Computed values

TiSiO4 [P-6m2]; r2SCAN meta-GGA; V/N: 20.4 A^3/atom
calcium copper oxide CaCu2O2 [I41/amd], +2% (001) biaxial strain; DFT (PBE); V/N: 13.9 A^3/atom
BaCaZrSnO6 [F-43m]; DFT (PBE); V/N: 14.2 A^3/atom
TiSi2O6 [C222], -0.75% (100) biaxial strain; PET-MAD-S 1.6 (machine-learned potential); V/N: 15.5 A^3/atom